Calculations on TS1 of Si(CH3)(OH)2-NHSiH3 + H2O (Si–N scission, H3PO4-assisted, aqueous, SiCN cluster model) (3 further explicit waters, etchant at 1 mol/L, associative path; at this point: Si-O forms) with ωB97M-V/SMD//B3LYP-D4 yield a Si–N(leaving group) Wiberg bond index of 0.48, an intrinsic atomic orbital (IAO) charge on the Si center of 1.75 e, an intrinsic atomic orbital (IAO) charge of the departing nitrogen of -0.95 e and a Si-O Wiberg bond order (forming bond) of 0.22.

With r2SCAN+rVV10, we obtain for rutile TiO2 with 2 Al_Ti and 1 V_O per 8-f.u. cell (stress-free monoclinic Cm structure, one SQS configuration, indexed on the ideal rutile cell with a ≤ b) (remark: this method missed its lab check; undoped rutile TiO2 comes out much too soft) an ω_soft (E ∥ a) of 118 cm⁻¹, a soft TO mode frequency for E ∥ b of 118 cm⁻¹, a frequency of the soft mode polarized along c of 193 cm⁻¹, a soft-mode share of the a-axis lattice permittivity of 0.15, a Δε_soft/ε_ion along b of 0.15 and a relative contribution of the soft mode to the lattice dielectric constant along c of 0.14.